Calculated properties

With r²SCAN, we obtain for Bi replacing Zn in stannite CZGeS (site fraction 1/4) a substitution energy E_sub of 3.30 eV.
Calculations on Zn replacing Ru in CsCl-type ruthenium monosilicide (site fraction 1/16) with BEEF-vdW (remark: doubtful: it includes the strain energy of another functional's geometry) yield a substitution energy E_sub of 3.28 eV.
Calculations on P replacing As in tetragonal Cu9SbAs2S12 [I-42m, no. 121] (site fraction 1/4) with r²SCAN+SOC (remark: doubtful: it includes the strain energy of another functional's geometry) yield a substitution energy E_sub of -0.54 eV.
With r²SCAN, we obtain for Pb substituting for Sn in LaAg2Sn [P63/mmc] (1 in 8) a substitution energy E_sub of 0.31 eV.
With BEEF-vdW, we obtain for Ba substituting for Ca in CaWO4 [C2/c] (1 in 4) a substitution energy E_sub of 0.32 eV.
Calculations on O substituting for N in AcZn2PN4 [I-42m] (1 in 16) with GGA-PBEsol yield a substitution energy E_sub of -1.24 eV.
With r²SCAN, we obtain for La replacing Ba (13-fold site) in orthorhombic Ba5GaSi2 [Fmmm, no. 69] (site fraction 1/20) a substitution energy E_sub of -0.23 eV.
Calculations on Li replacing Ag in tetragonal Co2NiAg [I4/mmm, no. 139] (site fraction 1/9) with PET-OMat-S (machine-learned potential) yield a substitution energy E_sub of -0.73 eV.
Calculations on Pb replacing Tl in cubic thallium monochloride (TlCl) [Fm-3m, no. 225] (site fraction 1/16) with HSE (remark: doubtful: it includes the strain energy of another functional's geometry) yield a substitution energy E_sub of 1.35 eV.
Calculations on Al substituting for Sn in Ti4CoSn [P4/mcc] (1 in 4) with r²SCAN yield a substitution energy E_sub of -0.52 eV.
Calculations on Cd substituting for Au (next to 5 Au and 6 Cu) in Au6Cu5 [Immm] (1 in 18) with r²SCAN yield a substitution energy E_sub of -0.16 eV.
With MS-B86bl, we obtain for Au substituting for Pd (11-fold site) in BaPd4B [Pnma] (1 in 16) (remark: doubtful: it includes the strain energy of another functional's geometry) a substitution energy E_sub of 0.02 eV.
With r²SCAN, we obtain for Pd replacing Ga in tetragonal Ga2S2Te [I4_1md, no. 109] (site fraction 1/12) a substitution energy E_sub of 2.75 eV.
Calculations on Cu replacing Rh in monoclinic Ru5Rh2Al7 [P2/m, no. 10] (site fraction 1/4) with GGA-PBEsol yield a substitution energy E_sub of 1.12 eV.
With optB88-vdW, we obtain for Y replacing Hf in rhombohedral Hf2CSn [R-3m, no. 166] (site fraction 1/14) (remark: doubtful: it includes the strain energy of another functional's geometry) a substitution energy E_sub of -0.03 eV.
Calculations on Ta replacing Cd in orthorhombic Cd2GeAs4 [Pnma, no. 62] (site fraction 1/8) with HSE (remark: doubtful: it includes the strain energy of another functional's geometry) yield a substitution energy E_sub of 1.90 eV.